Calculated properties

With HSE06@PBE, we obtain for a 2D sheet of TeI an electron affinity of 4.3 eV.
Calculations on InGaNAs (space group R3m) (+1% uniaxial strain along [0001]) with r2SCAN yield a computed energy band gap of 0.0 eV.
Calculations on rhombohedral ScInN₂ (space group R3̄m) with PBE yield a ρ of 6.367 g/cm³, a mean NN distance of 2.291 angstrom, a lattice parameter along the a axis of 3.269 angstrom, a lattice parameter c of 31.76 angstrom and an average of the 6 shortest interatomic distances from the In site of 2.338 angstrom.
With PBE+D3(BJ), we obtain for trigonal In₄SeS₃ (space group P3m1) an average volume per atom of 27 Å³/atom.
With PBEsol, we obtain for trigonal SbGaPAs (space group P3m1) a formation energy from the elements of 0.0 eV/atom.
With HSEsol, we obtain for Y3Sc4N7 (space group R-3m) (R-3m order with 43% unlike pairs) a computed min. direct gap of 1.684 eV.
Calculations on trigonal TaVMoC₃ (space group P3m1) with r2SCAN yield a density of electronic states g(E) within roughly 0.2 eV on either side of the Fermi level of 0.536 states/eV per atom.
With PBEsol, we obtain for monoclinic InGaAl₂N₄ (space group Pm) (-0.75% [100] uniaxial strain) a low-frequency dielectric constant of 10.